{"compound": "S₈WZr₃", "space_group": "#149", "method": "r2SCAN+rVV10", "theoretical density [g/cm³]": 4.48, "decomposition energy (negative if stable) [meV atom⁻¹]": 6, "cohesive energy [eV atom⁻¹]": 5.82}
{"compound": "Zr8N7", "space_group": "C2/m", "method": "r2SCAN", "median-to-maximum ratio of the plasma frequencies along the three principal axes": 0.96, "total solar absorptance of a smooth, flat surface [%]": 29, "visible light transmittance of a film 200 nm thick [%]": 0.00, "quasi-static Q_LSPR (−ε1/ε2) at 555 nm": 1.14, "optical reflectivity at a wavelength of 555 nm [%]": 71, "reflectivity difference ΔR between polarisations at λ = 555 nm [points]": 2}
{"compound": "Ba₂Se₂Te₂Zr", "space_group": "#55", "system": "temperature: 900, bands: hse06, carriers: electrons, doping: 19", "method": "AMSET without the carriers' screening of phonons (r2SCAN's bands fitted to HSE06's, with spin-orbit coupling)", "AMSET electron drift mobility at T = 900 K [cm2/V·s]": 4, "μe (AMSET, 900 K, second-best axis) [cm2/V·s]": 1, "fraction of electron scattering due to polar phonons in the pure crystal at 900 K [%]": 97, "polar optical phonon scattering rate of electrons in the pure crystal at 900 K [per ps]": 631.4, "AMSET carrier mobility at an n-type doping level of 10¹⁹ cm⁻³ and T = 900 K [cm2/V·s]": 4, "electrical conductivity at an electron concentration of 10¹⁹ cm⁻³ and 900 K (AMSET) [S/cm]": 7}
{"compound": "Bi₂O₂Te", "space_group": "#139", "method": "r2SCAN+rVV10", "formation energy [eV atom⁻¹]": -1.02}
{"compound": "beta-FeP₄", "method": "strained cells' stresses (r2SCAN)", "longitudinal modulus CL as entered in AMSET [GPa]": 315}
{"compound": "LaTe₃", "space_group": "#63", "method": "PBEsol", "intrinsic resistivity at 300 K [micro-ohm cm]": 31.8}
{"compound": "Nb3TeBr3Cl4", "space_group": "P3m1", "method": "r2SCAN", "ion-clamped dielectric constant (r²SCAN)": 5.92}
{"compound": "Fe6GeTe6S2", "space_group": "C222", "method": "r2SCAN", "maximum magnetic moment on an individual atom [Bohr magnetons]": 3.06, "saturation magnetization [T]": 0.00, "magnitude of the spin polarization at the Fermi level [%]": 0.00, "energy advantage of parallel spin alignment over the best alternative arrangement [meV per magnetic atom]": -263.4}
{"compound": "BaC₃F", "space_group": "#164", "method": "r2SCAN", "V/N [Å³/atom]": 14.4}
{"compound": "O₉Sn₃W₂", "space_group": "#198", "system": "(100) surface", "method": "r2SCAN", "γ_surf [J/m2]": 0.22}
{"compound": "NaNi₂O₄", "space_group": "#11", "method": "r2SCAN+U", "formation energy [eV atom⁻¹]": -1.16}
{"compound": "AlCuOTe", "space_group": "#129", "method": "r2SCAN", "V/N [Å³/atom]": 15.8}
{"compound": "AlW", "space_group": "#129", "method": "r2SCAN", "spin polarization of the current (negative for minority spin) [%]": 0.00, "minimum plasma frequency over all directions [eV]": 2.99, "highest Drude plasma frequency along any direction [eV]": 5.18, "ρ0λ [10⁻¹⁶ Ω m²]": 14.0, "resistivity × electron MFP, best axis [10⁻¹⁶ Ω m²]": 11.0, "resistivity × electron MFP, worst axis [10⁻¹⁶ Ω m²]": 30.5}
{"compound": "CoMn3N4", "space_group": "Pm-3m", "method": "r2SCAN", "V/N [Å³/atom]": 8.8}
{"compound": "B₂C₂Y", "space_group": "#140", "system": "spin-orbit: if heavy", "method": "r2SCAN", "lowest principal value of ρe-ph at 300 K from r2SCAN with any correction for spin-orbit interaction [micro-ohm cm]": 13.93, "resistivity along the most resistive direction divided by that along the least resistive (r²SCAN, any spin-orbit correction included)": 1.22, "phonon-limited resistivity at 77 K from the Ziman formula (r2SCAN, including any spin-orbit correction) [micro-ohm cm]": 1.07, "(1/ρ)(dρ/dT) of the phonon-limited resistivity at 300 K in r2SCAN with any SOC correction [% per K]": 0.468, "electron transport relaxation time τtr at 300 K (Drude model, r2SCAN, incl. any SOC correction) [fs]": 10.6, "ωp (r2SCAN + SOC correction, if any) [eV]": 5.59}
{"compound": "HfN₂Sc", "space_group": "#194", "method": "r2SCAN", "shear modulus G [GPa]": 164, "Young modulus [GPa]": 401}
{"compound": "BaCdZnSb2", "space_group": "Pnma", "method": "HSE06+D3", "V/N [Å³/atom]": 28.1}
{"compound": "ThZnSiO", "space_group": "P4/nmm", "method": "HSE06", "remark": "with spin-orbit coupling", "decomposition energy (negative if stable) [meV atom⁻¹]": 42}
{"compound": "YSc6Se8", "space_group": "Fm-3m", "method": "r2SCAN", "magnetization M [μ_B/atom]": 0.00}
{"compound": "Ba₃O₈Sb₂", "space_group": "#166", "method": "r2SCAN", "theoretical density [g/cm³]": 5.70, "cohesive energy [eV atom⁻¹]": 4.94}
{"compound": "PdGa2Te4", "space_group": "I4/m", "system": "(101) surface", "method": "r2SCAN", "E_vac − E_VBM [eV]": 5.50}
{"compound": "Sr3NdO4", "space_group": "Pm-3m", "method": "r2SCAN+rVV10", "reflectivity difference ΔR between polarisations at λ = 633 nm [points]": 0, "average interband ε2 from 800 to 2500 nm": 0.4, "spectrally averaged (700–1350 nm) volume-normalised absorption of a small nanosphere in water [μm² per μm³]": 42.4, "spectrally averaged (400–700 nm) volume-normalised absorption of a small nanosphere in water [μm² per μm³]": 11.3}
{"compound": "Bi2MgO6", "space_group": "P42/mnm", "method": "r2SCANh", "magnetization M [μ_B/atom]": 0.00}
{"compound": "Co3P", "space_group": "Pnma", "system": "(110) surface", "method": "r2SCAN", "γ_surf [J/m2]": 1.57}